Calculated properties

Within r2SCAN+rVV10 with HSE06 band edges, the cubic LuMg (100)/rhombohedral Al2O3 (11-23) interface (remark: this method failed a lab check: a barrier's change between two metals on one substrate) is found to have an electron barrier of 3.24 eV and a hole barrier of 4.96 eV.
Within r2SCAN meta-GGA, the interface between Nb3Ga and c-BN (110) is found to have an interface energy of 3.40 J/m².
the interface between Hf3Rh5 and 4H-SiC (0001) was studied in r2SCAN with HSE06 band edges (remark: this method failed its lab check), where its electron barrier equals 1.49 eV and its hole barrier equals 1.64 eV.
ZrZn2 on InP(110) was studied in r2SCAN meta-GGA, where its interface energy equals 0.07 J/m².
the tetragonal Ag4SiO4 (110)/ε-ZnO2H2 (001) interface was studied in r2SCAN+rVV10, where its work of separation equals 1.06 J/m², its shortest distance across equals 2.00 Å and its interface dipole equals -1.10 eV.
Within r2SCAN+rVV10 with dielectric-dependent hybrid r2SCAN band edges, the cubic CuI (110)/cubic GaSb (110) heterojunction (remark: not checked against measurements) is found to have a valence offset (film less substrate) of -0.97 eV and a conduction offset (film less substrate) of 1.39 eV.
the Pb (111)–FeB-type TiSi (001) interface was studied in r2SCAN+rVV10, where its work of separation equals 1.35 J/m², its work of adhesion (at most twice the metal's surface energy) equals 0.93 J/m², its contact angle equals 0 degrees and its spacing equals 2.14 Å.
a BaSnO3/SrZrxGe1−xO3 (x = 0.5) heterostructure, (001) orientation, at the in-plane lattice constant of Ca0.5Pb0.5Hf0.25Sn0.75O3 was studied in a dielectric-dependent hybrid + spin-orbit coupling, where its hole barrier from the first layer into the second equals -0.379 eV, its theoretical first layer's gap equals 3.614 eV and its theoretical second layer's gap equals 6.478 eV.